Simulation summary

CaAgTeF (P4/nmm) (-0.5% uniaxial strain along [001]) was studied in r²SCAN, where its computed electronic band gap equals 1.8 eV. Within r2SCAN+rVV10, rutile (O2Ti) is found to have a computed electronic band gap of 2.2 eV. In the lab, it shows a band gap of 3.1 eV (rutile, bulk).